First-principles data

InF3 [R-3c], interstitial F
functional: r2SCAN with HSE06 band edges
luminescence band width at 300 K for capture of an electron by the defect with charge 0: 0.97 eV

BiSbTe3 [P21/m], (10-2) surface, ending in Te over BiTe, Sb and Te, from the bulk band edges
functional: r2SCAN+rVV10
ionization potential: 5.17 eV

zircon-type TbPO4, S-on-O substitution
functional: DD-RSH-CAM
remark: further charges may be stable; 4f levels left out
ε(2+/4+) − Ev: 1.30 eV
Ec − ε(2+/4+): 8.69 eV
ε(0/2+) − Ev: 2.92 eV
Ec − ε(0/2+): 7.07 eV
ε(2-/0) − Ev: 7.77 eV
Ec − ε(2-/0): 2.23 eV

hexagonal FeInO3 [P63/mmc], (10-11) surface, ending in half a plane of In over 2 O
functional: r2SCAN+U
outward shift δz of outer In atoms with respect to mid-slab: -0.51 angstrom

La0.375Y0.625ScO3 [Pnma, orthorhombic], random solid solution
functional: r²SCAN
formation energy: -3.83 eV/atom

KU2Se6 [Immm, orthorhombic], (001) slab, outermost layer half a plane of K, subsurface 2 Se
functional: r2SCAN+rVV10
outward shift δz of outer K atoms with respect to mid-slab: -0.33 angstrom

C6H5AgN2O2S [P21/c, monoclinic]
functional: r2SCAN+rVV10
exfoliation energy per unit area: 19.0 meV/Å^2
exfoliation energy E_exf: 20 meV per atom
ionization potential (IP) of the isolated layer: 5.42 eV
depth of the monolayer conduction band minimum below the vacuum level: 2.95 eV

NaY(PO4)F [C2/m], Mg on Na's site, in the growth that favours it most
functional: r2SCAN with HSE06 band edges
formation energy at the VBM for charge state +1: -2.56 eV
formation energy at the VBM for charge state 0: 3.87 eV
formation energy at the VBM for charge state -1: 10.74 eV

fibrous red P [P-1, triclinic], (-221) slab, outermost layer P (out of 6 P), subsurface 3 P (out of 7 P), 4 P, 4 P (out of 7 P), 5 P (out of 6 P) and 8 P, from the bulk band edges
functional: HSE
E_vac − E_CBM: 3.69 eV

Pb3ZrTi2O9 [Pmm2], Mn on Zr's site
functional: r2SCAN with HSE06 band edges
remark: further charges may be stable
number of singly occupied orbitals in the +1 charge state: 2
number of singly occupied orbitals in the 0 charge state: 3
number of singly occupied orbitals in the -1 charge state: 4
number of singly occupied orbitals in the -2 charge state: 5

AlSb, H at an interstitial site
functional: r2SCAN+rVV10 with HSE06 band edges
ε(-/+) − Ev: 0.60 eV
Ec − ε(-/+): 1.16 eV

GaN, defect pair of a N vacancy defect and a Mg-on-Ga substitution
functional: r²SCAN
binding energy Eb for Mg(Ga)⁻ + Vac(N)³⁺ → (Mg(Ga)-Vac(N))²⁺ (energy released on pairing): 1.54 eV
binding energy Eb for Mg(Ga)⁻ + Vac(N)⁺ → (Mg(Ga)-Vac(N))⁰ (energy released on pairing): 0.83 eV

Ruddlesden-Popper Sr2HfO4 [I4/mmm, tetragonal], H at an interstitial site
functional: HSE
remark: The perfect crystal gains by a distortion that a defect or a carrier set off in another calculation, so it is probably unstable at 0 K, and these numbers are for the undistorted form
ε(-/+) − Ev: 3.27 eV
Ec − ε(-/+): 1.99 eV

PdSn3 [Cmce, orthorhombic], neutral Sn vacancy defect, at (0, 0.16, 0.34), Wyckoff 8f, μ_Sn at the Sn-rich limit
functional: r²SCAN
formation energy: 0.48 eV

CdTe, defect pair of a Te vacancy defect and a Cl-on-Te substitution
functional: HSE
remark: shallow levels aren't counted
highest stable q: 3 e

TiVO3 [R-3, rhombohedral], (0001) slab, outermost layer V, subsurface 3 O
functional: r2SCAN+U
scalar surface stress ½ Tr f (positive if tensile): -1.2 N/m